Calculated properties

Q: What does r²SCAN give for ZrIr2Pt [P4/mmm]?
A: The theoretical density is 17.78 g/cm^3, the signed distance to the hull of all other phases (positive above) is 9 meV atom⁻¹, the E_coh per atom is 7.30 eV/atom and the density of states at the Fermi level is 0.42 per eV per atom.

In experiments on BiVO4 (I41/amd), the density is 6.25 g/cm³ (dreyerite, X-ray).
Task: estimate the r²SCAN result for dreyerite (BiVO4).
Answer: theoretical density 6.26 g/cm^3, signed distance to the hull of all other phases (positive above) -61 meV atom⁻¹ and E_coh per atom 5.17 eV/atom

Task: estimate the r²SCAN result for CrCoIrPdPtZn3 [P4mm].
Answer: theoretical density 12.28 g/cm^3, signed distance to the hull of all other phases (positive above) 39 meV atom⁻¹, E_coh per atom 4.06 eV/atom and density of states at the Fermi level 0.56 per eV per atom

Q: What does r²SCAN+rVV10 give for Co2GeTe5 [Pnma]?
A: The theoretical density is 6.98 g/cm^3, the signed distance to the hull of all other phases (positive above) is -3 meV atom⁻¹, the E_coh per atom is 3.48 eV/atom and the density of states at the Fermi level is 0.09 per eV per atom.

Task: estimate the r²SCAN result for SrZnTe2 [Cc] (no spin).
Answer: theoretical density 5.10 g/cm^3 and E_coh per atom 3.21 eV/atom

Q: What does r²SCAN give for LiMgH3 [Cmcm]?
A: The theoretical density is 1.22 g/cm^3, the signed distance to the hull of all other phases (positive above) is 49 meV atom⁻¹ and the E_coh per atom is 2.36 eV/atom.

Q: What does r²SCAN give for AuGeN [P21/m]?
A: The theoretical density is 10.05 g/cm^3, the E_coh per atom is 4.03 eV/atom and the density of states at the Fermi level is 0.146 per eV per atom.

Q: What does r²SCAN give for TiTaFe4SnGe [P4/mmm]?
A: The theoretical density is 9.77 g/cm^3, the E_coh per atom is 4.92 eV/atom and the density of states at the Fermi level is 0.489 per eV per atom.

Q: What does r²SCAN+U give for CsVF3 [P63mc]?
A: The theoretical density is 4.78 g/cm^3 and the signed distance to the hull of all other phases (positive above) is -16 meV atom⁻¹.

Q: What does r²SCAN+rVV10 give for La2YRhO6 [Pc]?
A: The theoretical density is 6.86 g/cm^3, the signed distance to the hull of all other phases (positive above) is 27 meV atom⁻¹ and the E_coh per atom is 6.68 eV/atom.

Q: What does r²SCAN give for CaZn2O3 [R3m]?
A: The theoretical density is 4.76 g/cm^3, the signed distance to the hull of all other phases (positive above) is 89 meV atom⁻¹ and the E_coh per atom is 4.33 eV/atom.

Task: estimate the r²SCAN result for AlNbN2 [P63/mmc].
Answer: theoretical density 6.50 g/cm^3, signed distance to the hull of all other phases (positive above) 89 meV atom⁻¹ and E_coh per atom 6.30 eV/atom

Q: What does r²SCAN+U+rVV10 give for La2BiNiO6 [P-1]?
A: The theoretical density is 7.62 g/cm^3.

Q: What does r²SCAN+rVV10 give for ZnB4Sb3 [P1]?
A: The theoretical density is 5.49 g/cm^3, the signed distance to the hull of all other phases (positive above) is 80 meV atom⁻¹, the E_coh per atom is 4.35 eV/atom and the density of states at the Fermi level is 0.12 per eV per atom.

Q: What does r²SCAN give for SrSn2Se5 [C2/c] (without spin polarization)?
A: The theoretical density is 5.21 g/cm^3 and the E_coh per atom is 3.48 eV/atom.

Task: estimate the r²SCAN result for TiCrMnC [P4/mmm].
Answer: theoretical density 5.78 g/cm^3, signed distance to the hull of all other phases (positive above) 22 meV atom⁻¹, E_coh per atom 5.22 eV/atom and density of states at the Fermi level 0.40 per eV per atom

Q: What does r²SCAN give for LaHfFe2 [P2/m]?
A: The theoretical density is 8.74 g/cm^3, the signed distance to the hull of all other phases (positive above) is 210 meV atom⁻¹, the E_coh per atom is 4.89 eV/atom and the density of states at the Fermi level is 0.60 per eV per atom.

Task: estimate the r²SCAN+U result for Cs4AgCu4ZnHf2F24 [C2/m].
Answer: theoretical density 4.72 g/cm^3 and signed distance to the hull of all other phases (positive above) 13 meV atom⁻¹

Q: What does r²SCAN+rVV10 give for BiNb2O7 [P1]?
A: The theoretical density is 5.66 g/cm^3, the signed distance to the hull of all other phases (positive above) is 128 meV atom⁻¹ and the E_coh per atom is 5.92 eV/atom.

Q: What does r²SCAN+rVV10 give for Bi2SbTe5 [P4/mmm]?
A: The theoretical density is 7.59 g/cm^3, the signed distance to the hull of all other phases (positive above) is 191 meV atom⁻¹, the E_coh per atom is 2.57 eV/atom and the density of states at the Fermi level is 0.46 per eV per atom.

Task: estimate the r²SCAN+rVV10 result for CrSiTeO7 [P1].
Answer: theoretical density 4.33 g/cm^3, signed distance to the hull of all other phases (positive above) 57 meV atom⁻¹ and E_coh per atom 5.05 eV/atom

Q: What does r²SCAN give for Nb3NiSi2 [P21/m]?
A: The theoretical density is 7.26 g/cm^3, the signed distance to the hull of all other phases (positive above) is 67 meV atom⁻¹, the E_coh per atom is 6.19 eV/atom and the density of states at the Fermi level is 0.46 per eV per atom.

Q: What does r²SCAN give for Sr2AgF7 [P-1] (without spin polarization)?
A: The theoretical density is 4.81 g/cm^3 and the E_coh per atom is 4.28 eV/atom.

Q: What does r²SCAN give for Rh4SbTe3 [P63/mmc]?
A: The theoretical density is 9.63 g/cm^3, the signed distance to the hull of all other phases (positive above) is 52 meV atom⁻¹, the E_coh per atom is 4.27 eV/atom and the density of states at the Fermi level is 0.58 per eV per atom.

Q: What does r²SCAN+rVV10 give for BeCN2 [Pna21]?
A: The theoretical density is 3.33 g/cm^3 and the E_coh per atom is 5.83 eV/atom.

Q: What does r²SCAN give for In2WN4 [Pnma]?
A: The theoretical density is 8.05 g/cm^3 and the E_coh per atom is 4.68 eV/atom.

Experimentally, HgSe (F-43m) has a cohesive energy of 1.82 eV per atom (298 K). Experimentally, HgSe (cubic, F-43m) has a density of 8.21 g/cm³ (298 K).
Task: estimate the r²SCAN+rVV10 result for cinnabar-type HgSe [P3221].
Answer: theoretical density 8.89 g/cm^3, signed distance to the hull of all other phases (positive above) -157 meV atom⁻¹ and E_coh per atom 1.98 eV/atom

Task: estimate the r²SCAN result for Ni2Pd3Au [Pmma].
Answer: theoretical density 12.56 g/cm^3, signed distance to the hull of all other phases (positive above) 20 meV atom⁻¹, E_coh per atom 4.20 eV/atom and density of states at the Fermi level 0.63 per eV per atom

Task: estimate the r²SCAN result for YGa3O6 [Pbca].
Answer: theoretical density 5.47 g/cm^3, signed distance to the hull of all other phases (positive above) 71 meV atom⁻¹ and E_coh per atom 5.47 eV/atom

Q: What does r²SCAN+rVV10 give for SnMo2O7 [P21/c]?
A: The theoretical density is 6.03 g/cm^3, the signed distance to the hull of all other phases (positive above) is 23 meV atom⁻¹, the E_coh per atom is 5.60 eV/atom and the density of states at the Fermi level is 0.25 per eV per atom.

Q: What does r²SCAN give for orthorhombic MnFeP [Pnma]?
A: The theoretical density is 6.78 g/cm^3, the signed distance to the hull of all other phases (positive above) is 36 meV atom⁻¹, the E_coh per atom is 4.26 eV/atom and the density of states at the Fermi level is 0.19 per eV per atom.

Q: What does r²SCAN give for BaCu3SbO5 [P4/nmm]?
A: The theoretical density is 4.61 g/cm^3, the signed distance to the hull of all other phases (positive above) is 320 meV atom⁻¹ and the E_coh per atom is 4.20 eV/atom.